{"formula": "LaIr₂Ge₂", "sg": "P4/nmm, #129", "xc": "r2SCAN", "avg. Im ε_inter for λ from 800 to 2500 nm": 32}
{"formula": "Zr2CdIn", "sg": "Cmmm", "xc": "r2SCAN", "avg. Im ε_inter for λ from 800 to 2500 nm": 26}